B3LYP-D4/C-PCM with 12 explicit outer waters run on aqueous [TeO3]²⁻, trigonal pyramidal, singlet finished: average Te–O distance to the oxo ligands = 1.904 Å, mean number of H-bonds donated by the solute to the outer waters = 0.0, average number of HBs accepted from the outer solvating waters = 8.5